[PET-OMat-S (machine-learned potential)] Fe3Ni5 (#65): GH = 87.25 GPa, isotropic Young's modulus in the Voigt–Reuss–Hill (VRH) scheme = 222.2 GPa, maximum zone-centre vibrational frequency of the computational cell = 284.2 cm-1, isotropic Poisson ratio (VRH) = 0.274, longitudinal sound velocity vl (polycrystalline) = 5.699 km/s, aggregate shear-wave velocity VS = 3.182 km/s
[HSE06 hybrid DFT] BaO3Sn2 (#29), N_O defect (site 2 of 3), 1 in every 12 substituted (remark: doubtful): calculated E_LUMO − E_HOMO = 0.441 eV
[HSE12] AlGaO2Sr6 (#225): calculated electronic band gap = 0.00 eV
[SCAN+rVV10] ZrS (P4/nmm), Lu substituting for Zr, 1 in 16: density of electronic states g(E) within roughly 0.4 eV on either side of the Fermi level = 0.566 states/eV per atom
[r²SCAN+SOC] (100)-oriented BaBiHMg surface (#129), 9.4 Å slab (remark: doubtful: it includes the strain energy of another functional's geometry): specific surface energy = 0.60 J/m2
[PET-OMAD-S (machine-learned potential)] CMgSc2Sn (#10), Zn_Mg defect, 1 in every 6 substituted: energy of substitution = 0.55 eV
[DFT (PBEsol)] GaAl2As3 (P3m1), (11-20) surface, 6.0 Å film: valence band maximum below the vacuum level = 5.27 eV
[DFT-LDA] Mo3Se7TeV (#156), Sb_Se defect (site 7 of 7), doped with 14.3% antimony: density of electronic states g(E) within roughly 0.4 eV on either side of the Fermi level = 0.461 states/eV per atom, M_tot per cell = 0.001 μ_B, largest single-site spin moment (m_max) = 0.001 μ_B, spin polarisation near the Fermi level = -2.36 %
[HSE06 hybrid DFT] Al2CO (#166), Ge_Al defect (next to 6 C), 1 in every 16 substituted: calculated maximum bandgap in the neighbourhood of the Fermi energy = 1.284 eV, calculated E_LUMO − E_HOMO = 0.000 eV
[DFT (PBEsol)] (11-20)-oriented C4NbSi2W surface (#156), 7.8 Å slab: density of electronic states g(E) within roughly 0.2 eV on either side of the Fermi level = 0.244 states/eV per atom
[HSE06 hybrid DFT] Al4Cu2NiRh (#38), V_Rh^{0} defect, pure-element reservoirs, 32-atom supercell (remark: doubtful: it includes the strain energy of another functional's geometry): formation energy E_f = 2.41 eV
[HSE12s] In5Ti2, slab cut parallel to the (100) plane, thickness ≈ 10 Å, Ga substituted for the outermost In (remark: doubtful): electron work function = 3.81 eV
[HSE06 hybrid DFT] Cu2Nb (#194), Cu_Nb^{0} defect, 36 atoms per supercell: density of electronic states g(E) within roughly 0.4 eV on either side of the Fermi level = 0.752 states/eV per atom
[HSE06 hybrid DFT] ThIrAl (P-62m): density of electronic states g(E) within roughly 0.2 eV on either side of the Fermi level = 0.423 states/eV per atom
[HSE06 hybrid DFT] MgLaCuZn (F-43m), neutral Zn-on-Mg antisite, 32-atom cell: density of electronic states g(E) within roughly 0.4 eV on either side of the Fermi level = 0.451 states/eV per atom
[vdW-DF-C09] (010)-oriented Ag7Au2Ga2 surface (#12), 8.0 Å slab (remark: doubtful: it includes the strain energy of another functional's geometry): specific surface energy = 1.58 J/m2